Calculations on yttrium-doped Hf₀.₅Zr₀.₅O₂, monoclinic P21/c polymorph, 6.25% cation-site substitution, 1.56% of O sites vacant as compensation (+1% biaxial strain relative to the polar phase's (001) plane, lowest-energy orientation for this phase, one Hf₁₅Zr₁₅Y₂O₆₃ SQS cell) with DFT-LDA (remark: not checked against measurements) yield a min(apc, bpc, cpc) of 5.062 Å, a median of the three pseudocubic lattice parameters of 5.211 Å and a long-axis lattice parameter of the pseudocubic cell of 5.259 Å.
Calculations on an O atom (bonded to 4 In; 3.23 Å from the defect) at interstitial H (charge -1; as a hydroxyl; nearest metals Zn at 2.6 Å, In at 2.7 Å, In at 2.8 Å, Zn at 2.9 Å and In at 3.1 Å) in amorphous In-Zn-O with In:Zn = 2:1 with r2SCAN meta-GGA (remark: such values missed their lab check; a learned potential made the glass; it may ionize in a larger cell; metals trap two of the electrons, and in HSE06 such forms are almost never as stable as charge +1) yield a nuclear quadrupole coupling constant C_Q of ¹⁷O of -1.19 MHz and an electric field gradient asymmetry parameter of 0.70.
Calculations on intermetallic La₃Sn₇ (space group Cmmm) (r²SCAN meta-GGA geometry, axes labelled b, c, a from longest to shortest) with r2SCAN+SOC + Boltzmann transport with a constant mean free path (remark: the same calculation in r2SCAN missed its lab check) yield an apparent carrier conc. n_Hall at 295 K (from magnitude of avg. RH) of 2.41 ×10²² cm⁻³ and a Hall mobility at 295 K divided by the mean free path in nm of 0.962 cm²/(V s).
With HSE06-D3(BJ)//r2SCAN+rVV10, we obtain for the reaction O-H* + Ru(EtCp)(dmpd) → O-Ru(EtCp)* + Hdmpd (Ru(EtCp)(dmpd) = (2,4-dimethylpentadienyl)(ethylcyclopentadienyl)ruthenium) at a full inhibitor layer of bis(dimethylamino)dimethylsilane (bound by SiMe2(NMe2)2 + H* → SiC4H12N* + C2H7N; 2.1 per nm²), less one molecule per cell, on a-SiO₂ with an OH site density of 4.1 sites/nm² (surface cell area 1.45 nm²) (remark: not checked against measurements; from a constrained structure, not a true saddle; one patch of a glass that a learned potential made; the reference layer relaxed to a lower form; the slab has a lower form) an apparent activation energy relative to the separated reactants of 0.33 eV, an activation barrier from the adsorbed state of 1.29 eV and a ΔETS, inhibited minus uninhibited surface, each at its best site of 0.89 eV.
Calculations on one Ar atom in Si₃N₄ with an amorphous structure (at the barrier top in a single cell's bottleneck, within a ring of 6 Si and 6 N, centred 1.3 Å from the nearest atom of the undeformed glass, tightest contact 2.24 Å between Ar and Si) with r2SCAN+rVV10 (remark: a learned potential made the glass; bonds of the glass change; a lower path may be missing) yield an atoms-in-molecules (AIM) charge on argon of -0.14 e, a Δr_max of the host atoms of 1.24 Å, an E_strain (glass) of 3.53 eV and a residual strain energy E_strain after removing the gas of 1.10 eV.
Calculations on wurtzite AlN with Zn on 6.25% of the cation sites and compensating vacancies on 2.08% of the N sites (stress-free, one quasi-random Al45Zn3N47 cell, lowest unconstrained path found for polarization reversal in 48 formula units) with HSE06 on r2SCAN+rVV10 geometries yield a theoretical energy band gap (at the transition state) of 2.29 eV.
Calculations on the reaction Al(C2H5)2* + TiCpCl3* → Al(C2H5)2Cl* + TiCpCl2* on Al-terminated Al3Ti(110) with r2SCAN+rVV10//rev-vdW-DF2 (remark: the same calculation in rev-vdW-DF2 missed its lab check; may include the slab's own magnetism; a lower minimum lies just before the saddle; the top lies below the separated reactants or products) yield an Ea relative to separately adsorbed reactants of -0.01 eV.
With rev-vdW-DF2, we obtain for the reaction cyclo[CH(O)CHCHCHCHCHCHCH]* + O* → cyclo[C(O)CHCHCHCHCHCHCH]* + OH* on Cu(111) (remark: not checked against measurements) an energy of reaction with all species adsorbed separately of -1.11 eV.
Calculations on one Ir atom on free-standing monolayer h-BN with a 21.8° tilt boundary of pentagons and heptagons, with N-N bonds (at the transition state for passing through) with r2SCAN+rVV10 (remark: the highest hop lies on one face, not in the crossing) yield a height relative to the layer mid-plane (negative below) of 1.89 Å, a Bader partial charge of iridium of 0.13 e, a μ_Ir (Hirshfeld) of 0.66 Bohr magnetons, a net magnetic moment (spin) of 1 Bohr magnetons, a r_min(Ir–N) of 1.97 Å and a r_min(Ir–B) of 2.35 Å.
Calculations on a surface Mg atom (bonded to 5 O, and to O of the adsorbate; 1.1 Å below the adsorbate-free surface's top heavy atom; one of 3 alike) beside the adsorbed product of the step OH* + CF3COOH → O2CCF3* + H2O on hydroxylated MgO(111) surface with 13.1 bridging OH groups per nm² (adsorbed at a surface density of 1.09 × 10¹⁴ per cm²) with r2SCAN ΔSCF on r2SCAN+rVV10 geometries (remark: its lab check passed, but had no case like this; the product may have lower forms) yield a ΔBE(Mg 2p3/2) vs. the substrate peak of 0.41 eV, a Mg 2p3/2 CLS in the initial-state approximation, relative to the substrate peak of 0.25 eV and a final-state contribution to the Mg 2p3/2 core-level shift relative to the substrate peak of 0.16 eV.
Calculations on the fluorite CoSi₂(111)/CoSi₂(111) interface (Si termination on both sides) with 11.4 × 10¹⁴ Cl atoms/cm² (written from bottom to top, close-packed rows parallel, upper lead a twin of the lower) with DFT (PBEsol) (remark: the same calculation in r2SCAN missed its lab check; an idealized interface; a small or negative work is unsure) yield a smallest work of separation among the possible fracture planes of 0.06 J m⁻².
Calculations on an As_{In} center in zinc indium gallium oxide (ZnInGaO₄) (space group R3m) (ordered host, 1×10²⁰ defects per cm³ in charge state +2, excluding free-carrier scattering) with HSE06 (partly with r2SCAN force constants) + T-matrix and Boltzmann transport (remark: the same calculation in r2SCAN missed its lab check on dopants that give free carriers; the real, disordered material conducts heat much less well) yield a mean phonon-defect scattering rate at 0.5 THz (mass perturbation only) of 0.0017 ns⁻¹, a mean phonon-defect scattering rate at 1 THz (mass perturbation only) of 0.027 ns⁻¹, a mean phonon-defect scattering rate at 1.5 THz (mass perturbation only) of 0.14 ns⁻¹, a mean phonon-defect scattering rate at 2 THz (mass perturbation only) of 0.40 ns⁻¹, a mean phonon-defect scattering rate at 3 THz (mass perturbation only) of 11 ns⁻¹ and a mean phonon-defect scattering rate at 4 THz (mass perturbation only) of 8.2 ns⁻¹.
Calculations on one impact of a neutral 25 eV Ar atom on adsorbate-free buckled-dimer Si(100)-p(2×2) surface (incident along the normal, on a line that passes 1.31 Å from Si 0.7 Å below the top and 0.90 Å from Si 1.4 Å below the top, slab at 0 K, depths below the host's highest atom, negative above it) with r2SCAN molecular dynamics (remark: one trajectory, not a mean) yield a kinetic energy of the impinging particle at a simulation time of 1.2 fs of 25.02 eV, a kinetic energy of the impinging particle at a simulation time of 7.1 fs of 24.92 eV, a kinetic energy of the impinging particle at a simulation time of 13 fs of 24.27 eV, a kinetic energy of the impinging particle at a simulation time of 19.1 fs of 21.74 eV, a kinetic energy of the impinging particle at a simulation time of 25.9 fs of 14.22 eV and a kinetic energy of the impinging particle at a simulation time of 27.5 fs of 12.21 eV.
Calculations on an O atom (bonded to 1 Si at 1.53 Å; 0.0 Å from the defect's centre; 7.5 Å into the amorphous SiO2 from the interface) at an O dangling bond (backed by one Si) (charge -1; 7.5 Å into the amorphous SiO2 from the interface) in a stack of atomistic model 4 of SiO₂ on the (001) surface of silicon with HSE06 hybrid DFT (remark: one small model of the interface) yield a ground-state intrinsic atomic orbital (IAO) charge on the oxygen atom of -1.04 e.
With r2SCAN+rVV10, we obtain for the reaction Cl* + H* → HCl(g) (recombinative desorption) at the two atoms of one dimer (Ge-Cl and Si-H) on Ge(001)-(2×1) with no spectator adsorbates around the reaction site (2.56 nm² supercell) (remark: this method missed its lab check on barriers; the saddle may be that of another motion) an Ea of 2.11 eV, an Eb,rev from an intermediate state of 1.23 eV and a maximum uphill energy along the full pathway through desorption, from any state to any later one of 2.30 eV.
With r2SCAN+SOC, we obtain for beta1-PdZn (remark: not checked against measurements) a total Fermi surface area, summed over both spins of 27.9 Å⁻², a ⟨vF⟩ of 12.2 ×10⁵ m/s and an electronic density of states at the Fermi energy, N(EF) of 0.204 states/(eV atom).
Calculations on loss of one H atom from adsorbed CH₂CHCCH to the surface, forming CH₂CHCC* and H*, on Al-terminated Al₃Ta(110) with harmonic transition-state theory on RPBE//rev-vdW-DF2 yield a log10 of the rate constant of the forward reaction in s⁻¹ at 200 °C of 0.8, a log10 of the rate constant of the forward reaction in s⁻¹ at 300 °C of 3.0, a log10 of the rate constant of the forward reaction in s⁻¹ at 400 °C of 4.6, a log10(k_rev/s⁻¹) at 300 °C, per site at unit coverages of 5.0 and a log10 of the reactive uptake coefficient per gas-surface collision at T = 300 °C of -6.3.
With r2SCAN on HSE06 geometries, we obtain for a vacancy of La next to a vacancy of O in hexagonal La2O3 (space group P-3m1) (charge -2, spin 1/2, on the O site with 4 La at a mean 2.39 Å, about Cs symmetry, nucleus: La with 6 O at 2.35 to 2.66 Å, 4.02 Å from the atom with the most spin, mean of 2 alike) (remark: the isotropic part lacks core polarization) an isotropic part of the ¹³⁹La hyperfine tensor of 279 MHz and an anisotropic ¹³⁹La hyperfine coupling constant b (A∥ = a + 2b) of 24.7 MHz.
Calculations on aqueous [TaO(C2H4NO2)(OH)3]⁻ (distorted octahedral, singlet, ligand bound by 1 amine N and 1 carboxyl O; ligand, in any protonation state: glycinate) with B3LYP-D4/C-PCM with no outer waters yield a highest vibrational wavenumber in the harmonic approximation of 3818 cm⁻¹.
With DFT-LDA, we obtain for wurtzite AlN with Zn on 8.33% of the cation sites and Si on 8.33% of the cation sites ((0001) film at 0% biaxial strain, one quasi-random Al40Zn4Si4N48 cell, single domain) (remark: the same calculation in r2SCAN+rVV10 missed its lab check) an effective piezoelectric coefficient d33,f of a clamped film along the film normal of 4.18 pm/V.
With HISS, we obtain for an N vacancy complexed with added sulfur near the interface of a Si₃N₄ film with its Si(001) substrate (in the silicon, 0.1 Å away from interface 1) (remark: one site in one model; not checked against measurements) an E_bind of S (isolated-atom reference, positive = stable against loss of the atom), same charge +1 with and without the atom of 6.41 eV, an E_bind of S (isolated-atom reference, positive = stable against loss of the atom), same charge 0 with and without the atom of 5.41 eV, an E_bind of S (isolated-atom reference, positive = stable against loss of the atom), same charge -1 with and without the atom of 4.89 eV, a S detachment energy to a free atom (electron chemical potential at the Si valence band top, positive if bound) of 6.41 eV, a binding energy referenced to a single S atom in vacuum (Fermi level midway between the Si VBM and CBM, positive for exothermic binding) of 6.24 eV and a S detachment energy to a free atom (electron chemical potential at the Si conduction band bottom, positive if bound) of 5.30 eV.
Calculations on an isolated pair of neutral Al and Sn atoms (lowest electronic state found, relative to the separate atoms) with scalar-relativistic LDA (remark: not checked against measurements) yield a two-body interaction energy at 1.2 Å separation of 44.62 eV, a two-body interaction energy at 1.3 Å separation of 29.77 eV, a two-body interaction energy at 1.4 Å separation of 19.89 eV, a two-body interaction energy at 1.5 Å separation of 13.07 eV, a two-body interaction energy at 1.6 Å separation of 8.257 eV and a two-body interaction energy at 1.8 Å separation of 2.403 eV.
With r2SCAN meta-GGA, we obtain for the (312) twin boundary of C11b-MoSi₂ a r_max of interstitial sites (site centre to nearest nucleus) of 2.19 Å.
With r2SCAN meta-GGA, we obtain for Pd3Be (space group Cmcm) (axes a < c < b) a cell parameter a of 2.874 Å, a b-axis lattice constant of 9.542 Å and a c of 7.628 Å.
Calculations on a Pt_{C} center in 4H-SiC (4H structure, k site of the C sublattice, defect charge +2, 1e20 defects per cm³, phonon-carrier scattering excluded) with PBEsol (partly with r2SCAN force constants) + T-matrix and Boltzmann transport (remark: the same calculation in r2SCAN missed its lab check on dopants that give free carriers; from a small supercell, whose images affect the defect strongly) yield a mean phonon-defect scattering rate at 2 THz (mass perturbation only) of 6.2 ns⁻¹, a mean phonon-defect scattering rate at 3 THz (mass perturbation only) of 99 ns⁻¹, a mean phonon-defect scattering rate at 4 THz (mass perturbation only) of 820 ns⁻¹, a mean phonon-defect scattering rate at 6 THz (mass perturbation only) of 110 ns⁻¹, a mean phonon-defect scattering rate at 8 THz (mass perturbation only) of 59 ns⁻¹ and a mean phonon-defect scattering rate at 12 THz (mass perturbation only) of 87 ns⁻¹.
Calculations on gaseous RhH2Cl(PF3)2 with ωB97X-D3(BJ) yield a net dipole moment of 3.42 D.
Calculations on the Σ27 (552)[1-10] symmetric tilt grain boundary in bcc Mo with r2SCAN meta-GGA yield a shortest molybdenum-molybdenum distance of 2.42 Å.
With HSE06 hybrid DFT, we obtain for an N vacancy close to the Si₃N₄/GaN interface for the two polar orientations of GaN (depth 5.3 Å in a-Si₃N₄ from interface 2 with the N face (000-1) of GaN, site with 3 Si neighbours) (remark: one site in one model; includes a wider rearrangement of the stack; the defect moves or rebonds away from this site; not converged with the cell's size; this method missed its lab check; includes rebonding) a ΔQ = (Σ mi ΔR_i²)^½ between charge states +3 and +1 of 11.5 amu^½ Å.
Calculations on AsGaIn≡As• near Al₂O₃ on As-terminated In₀.₅Ga₀.₅As(001) (1.4 Å into the In0.5Ga0.5As from interface 2, the lower As-terminated (001) face of In0.5Ga0.5As against Al2O3, total charge +1, reaction: As-H + H in a bond of the channel → bare As + H2) with HISS (remark: one path at one site in one model; the bonds that change differ from those named; an end point may not be fully relaxed; the path dips below its end; the products have a lower arrangement; not checked against measurements) yield a FS energy vs. bare neutral DB, H₂(g) and a hole at the In₀.₅Ga₀.₅As VB edge of 0.11 eV.
With transition-state theory on HSE06-D3(BJ)//r2SCAN+rVV10, we obtain for the reaction O-H* + HfCp(NMe2)3 → O-Hf(C5H5)(NMe2)2* + HNMe2 (HfCp(NMe2)3 = (cyclopentadienyl)tris(dimethylamido)hafnium) at a full inhibitor layer of acetic acid (bound by AcOH + OH* → C2H3O2* + H2O; 6.7 per nm²), less one molecule per cell, on a-HfO₂ with an OH site density of 6.7 sites/nm² (1.19 nm² slab cell, gas phase at 10 Pa) (remark: not checked against measurements; a surface atom is drawn up, over an unknown barrier; from a constrained structure, not a true saddle; one patch of a glass that a learned potential made; other bonds change too; the separated products may be too high; the top may be a constrained point on the way into the layer; with estimated vibrations) a log10 of the net turnover frequency in s⁻¹ at 150 °C, neglecting competing reactions of -30.5, a log10 of the net turnover frequency in s⁻¹ at 250 °C, neglecting competing reactions of -26.0 and a log10 of the net turnover frequency in s⁻¹ at 350 °C, neglecting competing reactions of -23.0.
Calculations on the fcc Cu(111) / bcc W(110) junction (stacking from bottom to top, 10:8 coincidence cell, strain ≤ 1.2%, close-packed rows rotated by 6° from one crystal to the next) with r2SCAN meta-GGA (remark: an idealized interface) yield a net Bader charge of the lower Cu normalized to interface area of -2.1 e/nm² and a net Bader charge per unit area of the upper W of 2.1 e/nm².
With r2SCAN+rVV10, we obtain for the etch step CCl4(g) → CCl3 (on 2 Re) + Cl (on 3 Re), where the CCl3 is held only through its Cl, with no bond from its C to the surface (CCl4 breaking its C-Cl bond) on Re (0001) surface, no adsorbates (1.05 nm² supercell) (remark: not checked against measurements) an activation energy from the adsorbed state of 0.06 eV, an ETS relative to the separated reactants of -1.48 eV and an effective barrier, defined as the largest rise from any state to a later state of 0.06 eV.